manganese cluster (n = 2) on a bare GaN(10-10) substrate (minimum-energy configuration found, non-reacted with the surface) was studied in PBEsol (remark: the same calculation in r2SCAN+rVV10 missed its lab check; the intact adatom is only metastable; a cluster changed between flat and heaped in this method), where its cluster binding energy per atom vs. separated adatoms on the surface (positive = bound) equals 0.28 eV and its energy required to detach a single atom from the cluster onto the bare surface as an isolated adatom equals 0.57 eV.
a 6-atom Mn cluster on monolayer MoSe2 (lowest form found, unreacted with the surface) was studied in r2SCAN+rVV10 (remark: this method missed its lab check; its magnetic state differs between methods), where its cluster binding energy per atom vs. separated adatoms on the surface (positive = bound) equals 0.89 eV and its per-atom atomisation energy of the adsorbed cluster into gas-phase atoms, leaving the clean slab equals 1.77 eV.